First-principles data

anosovite-type Ta3N5, Si_i by a hydrogen-like model (on r2SCAN's band mass) (remark: a hydrogen-like estimate) → defect's donor level, below the conduction-band bottom 0.00 eV
CuGe12Si16P3 [P1], interstitial Fe by r2SCAN, against HSE06's band edges → defect's donor level, below the conduction-band bottom 0.44 eV, defect's deepest level, from the nearer band edge 0.15 eV
Ca5Ge3O11 [#2], Pb_Ge by r2SCAN, against HSE06's band edges → defect's donor level, below the conduction-band bottom 4.40 eV, defect's acceptor level, above the valence-band top 3.15 eV, defect's deepest level, from the nearer band edge 2.04 eV
ordered Ga0.5Al0.5Sb0.5As0.5 [#160], Na_i by a hydrogen-like model (on r2SCAN's band mass) (remark: a hydrogen-like estimate) → defect's donor level, below the conduction-band bottom 0.01 eV, defect's deepest level, from the nearer band edge 0.01 eV
coesite (SiO2) [C2/c], interstitial Li by r2SCAN, against HSE06's band edges → defect's donor level, below the conduction-band bottom 1.44 eV, defect's deepest level, from the nearer band edge 1.44 eV
baddeleyite-type TaON, O_i by r2SCAN, against HSE06's band edges → defect's donor level, below the conduction-band bottom 1.15 eV, defect's acceptor level, above the valence-band top 1.97 eV, defect's deepest level, from the nearer band edge 1.15 eV
fergusonite NbLuO4 [#15], K_i by r2SCAN, against HSE06's band edges → defect's donor level, below the conduction-band bottom 1.12 eV, defect's acceptor level, above the valence-band top 4.40 eV, defect's deepest level, from the nearer band edge 1.12 eV
Ca2AgTaO6 [P21/m], Na on Ca's site by r2SCAN, against HSE06's band edges → defect's donor level, below the conduction-band bottom 0.50 eV, defect's deepest level, from the nearer band edge 0.75 eV, dopant acceptor level above the valence-band top 1.18 eV
Cd4Se3S [Pmn21], interstitial Cu by a hydrogen-like model (on r2SCAN's band mass) (remark: a hydrogen-like estimate) → defect's donor level, below the conduction-band bottom 0.02 eV, defect's deepest level, from the nearer band edge 0.02 eV
ordered Sn0.75Ge0.25O2 [#71], Be_i by a hydrogen-like model (on r2SCAN's band mass) (remark: a hydrogen-like estimate) → defect's donor level, below the conduction-band bottom 0.02 eV, defect's deepest level, from the nearer band edge 0.08 eV
ScBi3S6 [#148], Mg_Bi by r2SCAN, against HSE06's band edges → defect's donor level, below the conduction-band bottom 1.62 eV, defect's acceptor level, above the valence-band top 0.82 eV, defect's deepest level, from the nearer band edge 0.82 eV
ordered In0.75Ga0.25Sb [#121], As_i by a hydrogen-like model (on r2SCAN+rVV10's band mass) (remark: a hydrogen-like estimate) → defect's donor level, below the conduction-band bottom 0.00 eV, defect's deepest level, from the nearer band edge 0.00 eV
monoclinic TaLaO4 [#14], Mg_i by a hydrogen-like model (on r2SCAN's band mass) (remark: a hydrogen-like estimate) → defect's donor level, below the conduction-band bottom 0.01 eV, defect's deepest level, from the nearer band edge 0.02 eV
Hg3SeS2 [Cc], interstitial Zn by a hydrogen-like model (on r2SCAN+rVV10's band mass) (remark: a hydrogen-like estimate) → defect's donor level, below the conduction-band bottom 0.00 eV, defect's deepest level, from the nearer band edge 0.01 eV
BaCa6O(PO4)4 [R-3m], interstitial Mg by r2SCAN, against HSE06's band edges → defect's donor level, below the conduction-band bottom 1.67 eV, defect's deepest level, from the nearer band edge 1.67 eV
MgSiAsP [#24], C_i by r2SCAN, against HSE06's band edges → defect's donor level, below the conduction-band bottom 1.09 eV, defect's acceptor level, above the valence-band top 1.80 eV, defect's deepest level, from the nearer band edge 0.80 eV
3C-SiC, Mn_Si by r2SCAN, against HSE06's band edges → defect's donor level, below the conduction-band bottom 0.68 eV, defect's acceptor level, above the valence-band top 2.01 eV, defect's deepest level, from the nearer band edge 0.68 eV, peak of the defect's emission 1.24 eV, defect's classical barrier to capture 1.25 eV
ordered Mg0.75Cd0.25S [#215], P_S by r2SCAN, against HSE06's band edges → defect's donor level, below the conduction-band bottom 2.79 eV, defect's deepest level, from the nearer band edge 1.73 eV, defect's acceptor level, above the valence-band top 1.73 eV, defect's classical barrier to capture 0.98 eV, peak energy of the acceptor's emission 1.48 eV
MoYN3 [#15], Ta_Mo by r2SCAN, against HSE06's band edges → defect's donor level, below the conduction-band bottom 2.01 eV, defect's acceptor level, above the valence-band top 0.97 eV, defect's deepest level, from the nearer band edge 0.97 eV
InSb-I, P_i by a hydrogen-like model (on r2SCAN's band mass) (remark: a hydrogen-like estimate) → defect's donor level, below the conduction-band bottom 0.00 eV, defect's deepest level, from the nearer band edge 0.00 eV
HfAl2O5 [#63], Co_Al by r2SCAN, against HSE06's band edges → defect's donor level, below the conduction-band bottom 4.66 eV, defect's acceptor level, above the valence-band top 2.76 eV, defect's deepest level, from the nearer band edge 2.76 eV
Al17O21N3 [P1], Cu on Al's site by r2SCAN, against HSE06's band edges → defect's donor level, below the conduction-band bottom 4.93 eV, defect's acceptor level, above the valence-band top 2.24 eV, defect's deepest level, from the nearer band edge 2.24 eV, peak of the defect's emission 2.67 eV, defect's classical barrier to capture 1.86 eV
CdAg2SiTeSe3 [#8], Co_i by r2SCAN+rVV10, against HSE06's band edges → defect's donor level, below the conduction-band bottom 0.23 eV, defect's deepest level, from the nearer band edge 0.23 eV
ordered AgIn0.5Ga0.5TeSe [#5], Ga_i by a hydrogen-like model (on r2SCAN+rVV10's band mass) (remark: a hydrogen-like estimate) → defect's donor level, below the conduction-band bottom 0.01 eV
V2O5 [C2/m], Cr on V's site by r2SCAN+rVV10, against HSE06's band edges → defect's donor level, below the conduction-band bottom 1.74 eV, defect's acceptor level, above the valence-band top 3.00 eV, defect's deepest level, from the nearer band edge 1.40 eV, peak of the defect's emission 1.09 eV, defect's classical barrier to capture 0.45 eV
niningerite (MgS), As_S by r2SCAN, against HSE06's band edges → defect's donor level, below the conduction-band bottom 2.84 eV, defect's acceptor level, above the valence-band top 1.47 eV, defect's deepest level, from the nearer band edge 1.47 eV, peak of the defect's emission 1.67 eV, defect's classical barrier to capture 1.05 eV
Sn3Zn3Cu6Se4S8 [#8], Cr_Cu by r2SCAN, against HSE06's band edges → defect's donor level, below the conduction-band bottom 0.18 eV, defect's deepest level, from the nearer band edge 0.18 eV, peak of the defect's emission 0.64 eV, defect's classical barrier to capture 1.04 eV